Computed values

gas-phase conversion of GeCl4 to GeCl3OCH2CH3 via protonolysis by CH3CH2OH with release of HCl; ωB97X-D3(BJ); 298 K reaction entropy at 1 bar -7.4 J/(mol K); ΔZPVE from reactants to products -9.9 kJ mol⁻¹
gas-phase conversion of NbI5 to Nb(OOH)I4 via protonolysis by H2O2 with release of HI; ωB97X-D3(BJ); 298 K reaction entropy at 1 bar -16.4 J/(mol K); ΔZPVE from reactants to products -8.7 kJ mol⁻¹
gas-phase protolysis Sc(Me-amd)3 + CH3OH → Sc(Me-amd)2(CH3O) + HMe-amd, HMe-amd: N,N'-dimethylacetamidine, Me-amd: N,N'-dimethylacetamidinate; ωB97X-D3(BJ); 298 K reaction entropy at 1 bar 55.7 J/(mol K); ΔZPVE from reactants to products 1.1 kJ mol⁻¹
homogeneous gas reaction in which IrCl3 oxidatively adds N2H4 to afford Ir(NH2)2Cl3; ωB97X-D3(BJ); 298 K reaction entropy at 1 bar -201.2 J/(mol K); ΔZPVE from reactants to products 5.0 kJ mol⁻¹
gas-phase ligand exchange Ru(Me-amd)2(CO)2 + AlCl3 → Ru(Me-amd)Cl(CO)2 + Al(Me-amd)Cl2, Me-amd: N,N'-dimethylacetamidinate; ωB97X-D3(BJ) (ωB97X-V for some structures); 298 K reaction entropy at 1 bar 21.1 J/(mol K); ΔZPVE from reactants to products 0.5 kJ mol⁻¹
gas-phase oxidative addition of CH3CH2I at Ir(C2H4)(acac) to form Ir(C2H4)(C2H5)(acac)I, acac: acetylacetonate; ωB97X-D3(BJ); 298 K reaction entropy at 1 bar -192.5 J/(mol K); ΔZPVE from reactants to products 7.8 kJ mol⁻¹
the gas-phase ligand exchange PtH3F3 + AlH3 → PtH4F2 + AlH2F; ωB97X-D3(BJ) (remark: a species has a lower, rearranged form; a species is a high-lying triplet, not what would really form); 298 K reaction entropy at 1 bar 17.7 J/(mol K); ΔZPVE from reactants to products -2.0 kJ mol⁻¹
the gas-phase addition WOF4 + Si2H6 → W(SiH3O)(SiH3)F4; ωB97X-D3(BJ); 298 K reaction entropy at 1 bar -136.9 J/(mol K); ΔZPVE from reactants to products 6.9 kJ mol⁻¹
gas-phase protolysis CoCp2 + CH3OH → Co(CH3O)Cp + CpH; ωB97X-D3(BJ); 298 K reaction entropy at 1 bar 47.5 J/(mol K)
ligand-exchange pathway from ZrCl4 + Al(C2H5)3 to Zr(C2H5)Cl3 + Al(C2H5)2Cl in the gas phase; ωB97X-D3(BJ); 298 K reaction entropy at 1 bar 22.1 J/(mol K)
ScBr3 + SiCl3 → ScBr2 + SiBrCl3 (abstraction, gas phase); ωB97X-D3(BJ); 298 K reaction entropy at 1 bar -14.8 J/(mol K); ΔZPVE from reactants to products 1.5 kJ mol⁻¹
gas-phase conversion of GeCl4 to GeCl3NHN(CH3)2 via protonolysis by (CH3)2NNH2 with release of HCl; ωB97X-D3(BJ); 298 K reaction entropy at 1 bar -10.6 J/(mol K); ΔZPVE from reactants to products -13.1 kJ mol⁻¹